Computed values

Within r2SCAN+U, Fe2 Li3 O8 P3 (Pm) is found to have a ρ of 2.97 g cm⁻³ and an energy above the convex hull of competing phases of 356 meV atom⁻¹.

Within r²SCAN, Ga1 Sm1 (Cmcm) is found to have a ρ of 7.20 g cm⁻³, an energy above the convex hull of competing phases of -30 meV atom⁻¹ and a DOS at the Fermi level of 0.68 per eV per atom.